Simulation summary

- La0.5Y0.5ScO3/KNbO3 on SrTiO3(001): a dielectric-dependent hybrid with spin–orbit coupling valence band lineup (La0.5Y0.5ScO3 measured from KNbO3) 0.0726 eV, calculated band gap E_g of La0.5Y0.5ScO3 6.37 eV, calculated band gap E_g of KNbO3 2.98 eV
- interface of KNbO3 with PbZrxSn1−xO3 (x = 0.75), (001) orientation, at the in-plane lattice constant of KNbO3: a dielectric-dependent hybrid with spin–orbit coupling valence band lineup (KNbO3 measured from PbZr0.75Sn0.25O3) -0.697 eV, calculated band gap E_g of KNbO3 2.89 eV, calculated band gap E_g of PbZr0.75Sn0.25O3 2.97 eV
- interface of Cd0.0625Mg0.9375Se0.6875Te0.3125 with InAs, (110) orientation, at the in-plane lattice constant of InAs: HSE06 with spin–orbit coupling valence band lineup (Cd0.0625Mg0.9375Se0.6875Te0.3125 measured from InAs) -1.18 eV, calculated band gap E_g of Cd0.0625Mg0.9375Se0.6875Te0.3125 2.75 eV, calculated band gap E_g of InAs 0.300 eV
- interface of β-(AlxGa1−x)2O3 (x = 0.25) with β-(AlxIn1−x)2O3 (x = 0.75), (010) orientation, at the in-plane lattice constant of β-Ga2O3: a dielectric-dependent hybrid with spin–orbit coupling (remark: this method failed a lab check: barrier for holes) valence band lineup (β-Al0.5Ga1.5O3 measured from β-Al1.5In0.5O3) 0.304 eV
- interface of β-(InxGa1−x)2O3 (x = 0.125) with β-AlGaO3, (010) orientation, at the in-plane lattice constant of β-Ga2O3: a dielectric-dependent hybrid with spin–orbit coupling (remark: this method failed a lab check: barrier for holes) valence band lineup (β-In0.25Ga1.75O3 measured from β-AlGaO3) -0.0173 eV
- interface of Si with Si1−xSnx (x = 0.09375), (110) orientation, at the in-plane lattice constant of Si0.90625Sn0.09375: HSE06 with spin–orbit coupling valence band lineup (Si measured from Si0.90625Sn0.09375) -0.169 eV, calculated band gap E_g of Si 0.983 eV
- β-Ga2O3/β-Al0.25Ga1.75O3 on β-Al0.75Ga1.25O3(−201): a dielectric-dependent hybrid with spin–orbit coupling (remark: this method failed a lab check: barrier for holes) valence band lineup (β-Ga2O3 measured from β-Al0.25Ga1.75O3) 0.0335 eV
- interface of InxAl1−xN (x = 0.0625) with GaN, (0001) orientation, at the in-plane lattice constant of GaN: HSE06 with spin–orbit coupling (remark: this method failed a lab check: barrier for holes) valence band lineup (In0.0625Al0.9375N measured from GaN) -0.521 eV
- Al0.375Ga0.625As0.3125P0.375Sb0.3125/Hg0.125Mg0.875S on Ge(110): HSE06 with spin–orbit coupling valence band lineup (Al0.375Ga0.625As0.3125P0.375Sb0.3125 measured from Hg0.125Mg0.875S) 2.28 eV, calculated band gap E_g of Al0.375Ga0.625As0.3125P0.375Sb0.3125 1.39 eV, calculated band gap E_g of Hg0.125Mg0.875S 3.42 eV
- Al0.75Ga0.25N/Al0.25Ga0.75N on AlN(0001): HSE06 with spin–orbit coupling (remark: this method failed a lab check: barrier for holes) valence band lineup (Al0.75Ga0.25N measured from Al0.25Ga0.75N) -0.518 eV
- interface of BaxCa1−xZrO3 (x = 0.5) with SrxPb1−xHfO3 (x = 0.5), (001) orientation, at the in-plane lattice constant of KTa0.75Nb0.25O3: a dielectric-dependent hybrid with spin–orbit coupling valence band lineup (Ba0.5Ca0.5ZrO3 measured from Sr0.5Pb0.5HfO3) -1.15 eV, calculated band gap E_g of Ba0.5Ca0.5ZrO3 5.47 eV, calculated band gap E_g of Sr0.5Pb0.5HfO3 3.88 eV
- interface of In0.1875Al0.6875Ga0.125N with AlxGa1−xN (x = 0.4375), (0001) orientation, at the in-plane lattice constant of ZnO: HSE06 with spin–orbit coupling (remark: this method failed a lab check: barrier for holes) valence band lineup (In0.1875Al0.6875Ga0.125N measured from Al0.4375Ga0.5625N) -0.143 eV
- Al0.125Ga0.875N/Al0.5625Ga0.4375N on AlN(0001): HSE06 with spin–orbit coupling (remark: this method failed a lab check: barrier for holes) valence band lineup (Al0.125Ga0.875N measured from Al0.5625Ga0.4375N) 0.408 eV
- interface of β-Al1.25In0.25Ga0.5O3 with β-Al1.5In0.25Ga0.25O3, (001) orientation, at the in-plane lattice constant of β-Ga2O3: a dielectric-dependent hybrid with spin–orbit coupling (remark: this method failed a lab check: barrier for holes) valence band lineup (β-Al1.25In0.25Ga0.5O3 measured from β-Al1.5In0.25Ga0.25O3) 0.0812 eV
- interface of GaN with AlN, (0001) orientation, at the in-plane lattice constant of AlN: HSE06 with spin–orbit coupling (remark: this method failed a lab check: barrier for holes) valence band lineup (GaN measured from AlN) 0.894 eV [expt.: the interface of AlN with GaN: valence band offset = 0.6 eV (in size, listed as GaN/AlN, c-sapphire substrate)]
- interface of GaN with In0.3125Al0.1875Ga0.5N, (10−10) orientation, at the in-plane lattice constant of GaN: HSE06 with spin–orbit coupling (remark: this method failed a lab check: barrier for holes) valence band lineup (GaN measured from In0.3125Al0.1875Ga0.5N) -0.193 eV